First-principles data

Within r2SCAN+rVV10, the 193Ir Mössbauer resonance in IrTe₅ (iridium telluride) (C2/m) is found to have an Ir quadrupole splitting of 1.65 mm/s, an electric field gradient V_zz at Ir of 9.64 ×10²¹ V/m² and an Ir-site field-gradient asymmetry parameter of 0.84.

The 193Ir Mössbauer resonance in Ba₃ScIrO₆ (barium scandium iridium oxide) (R-3c) was studied in r2SCAN, where its Ir quadrupole splitting equals 0.52 mm/s, its electric field gradient V_zz at Ir equals 3.35 ×10²¹ V/m² and its Ir-site field-gradient asymmetry parameter equals 0.00.

Cu8Si (I4/mmm) was studied in r2SCAN, where its lowest plasmon energy ħω_pl equals 12.51 eV.

Cs₂LiMn(CN)₆ (C2/m) was studied in r2SCAN, where its convex hull distance ΔE_hull equals 161 meV/atom, its atomisation energy per atom equals 5.25 eV atom⁻¹ and its mass density equals 2.71 g/cm3.

Ac₃OsBr₃ (actinium osmium bromide) (P2₁/m) was studied in r2SCAN+rVV10, where its electric field gradient V_zz at Os equals 14.7 ×10²¹ V/m², its Os-site field-gradient asymmetry parameter equals 0.74, its absolute value of the nuclear quadrupole coupling constant of osmium equals 305 MHz and its highest-frequency Os NQR line equals 166 MHz.

Valence-band holes in TaSe₃ (tantalum selenide) (P2₁/m) was studied in HSE06 with spin–orbit coupling, where its highest power factor normalised by the relaxation time at 900 K equals 13 ×10¹⁰ W/(m K² s).

Within r2SCAN, La5Zn2Ga (I4/mcm) is found to have a Ga-site field-gradient asymmetry parameter of 0.00.

A random alloy of BaCo0.75Mg0.25F4 (Cc) was studied in HSE06, where its theoretical energy gap equals 5.13 eV.

Within r2SCAN, La₈CoRuPt₂ intermetallic (P2/m) is found to have an electric field gradient V_zz at Pt of -33.3 ×10²¹ V/m² and a Pt-site field-gradient asymmetry parameter of 0.50.

The 119Sn Mössbauer resonance in La₅Zn₂Sn intermetallic (I4/mcm) was studied in r2SCAN, where its δ(Sn) relative to CaSnO₃ or SnO₂ equals 1.85 mm/s, its Sn quadrupole splitting equals 1.02 mm/s, its electric field gradient V_zz at Sn equals -12.3 ×10²¹ V/m² and its Sn-site field-gradient asymmetry parameter equals 0.00.

Within r2SCAN, BaOsTeO₆ (P312) is found to have an absolute value of the nuclear quadrupole coupling constant of osmium of 471 MHz and a highest-frequency Os NQR line of 236 MHz.

N-type carriers in Sr₂CaTe₃ (strontium calcium telluride) (P-3m1) was studied in HSE06 with spin–orbit coupling, where its Seebeck coefficient (1e+18 cm⁻³ doping, 900 K) equals -620 μV K⁻¹, its Seebeck coefficient (1e+19 cm⁻³ doping, 900 K) equals -423 μV K⁻¹, its Seebeck coefficient (1e+20 cm⁻³ doping, 900 K) equals -231 μV K⁻¹ and its Seebeck coefficient (1e+21 cm⁻³ doping, 900 K) equals -80 μV K⁻¹.